Simulation summary

AgAu7 in Fm-3m, neutral Au vacancy (next to 2 Ag and 10 Au), 32-atom cell
functional: r2SCAN
mean radial shift ⟨Δr⟩ of the defect's first neighbours (negative if inward): -0.054 angstrom
maximum host-atom displacement Δr_max: 0.075 angstrom

In2Au2CuAg3 in Pmm2
functional: PBEsol
formation energy per atom: 0.0 eV atom⁻¹

Sb2S2Te in Cm
functional: PBE+D3(BJ)
remark: doubtful
harmonic mean of the directional hole effective masses: 0.214 m0

Na4AsBr in I4/mmm, Te_Br, 1 in every 4 substituted
functional: PBEsol
calculated energy of the lowest unoccupied state relative to the highest occupied state: 0.000 eV